Calculations on the (100) surface of Au2Cu2SnSb (I4mm) (4.2 Å film) with PET-MAD-S 1.6 (machine-learned potential) yield an E_surf of 0.71 J/m2. Calculations on SrLaAg2Ge2(11-20) surface (P-3m1, trigonal) (slab thickness = 6.8 Å) with GGA-PBEsol yield an E_surf of 1.15 J/m2. With HISS, we obtain for tetragonal yttrium disilicide(110) surface (slab thickness = 13.8 Å) (remark: doubtful: it includes the strain energy of another functional's geometry) an E_surf of 0.75 J/m2. With PET-MAD-S 1.6 (machine-learned potential), we obtain for Ba8Ca(001) surface (I4/mmm, tetragonal) (slab thickness = 9.4 Å) an E_surf of 0.31 J/m2. With PET-OMat-S (machine-learned potential), we obtain for the (001) surface of Mg5Rh4Ga2 (P-1) (22.4 Å film) an E_surf of 1.46 J/m2. With HISS, we obtain for Cu2HgIn2S5(010) surface (Cm, monoclinic) (slab thickness = 7.9 Å) (remark: doubtful: it includes the strain energy of another functional's geometry) an E_surf of 0.46 J/m2. With GGA-PBEsol, we obtain for the (110) surface of Nb5CrMn4 (P4/mmm) (6.4 Å film) an E_surf of 2.88 J/m2. Calculations on TiCoAl4(010) surface (Amm2, orthorhombic) (slab thickness = 9.8 Å) with MACE-MPA-0 (machine-learned potential) yield an E_surf of 1.49 J/m2. With PET-OMAD-S (machine-learned potential), we obtain for Pt2Pd7(10-10) surface (P-62m, hexagonal) (slab thickness = 13.1 Å) an E_surf of 1.60 J/m2. Calculations on HfAs(001) surface (Cmcm, orthorhombic) (slab thickness = 4.4 Å) with HISS (remark: doubtful: it includes the strain energy of another functional's geometry) yield an E_surf of 1.36 J/m2. With LDA, we obtain for the (101) surface of Rh3Si (I4/mcm) (10.8 Å film) (remark: doubtful: it includes the strain energy of another functional's geometry) an E_surf of 2.38 J/m2. With SOGGA, we obtain for perovskite LuGaO3(100) surface (slab thickness = 5.5 Å) (remark: doubtful: it includes the strain energy of another functional's geometry) an E_surf of 1.40 J/m2.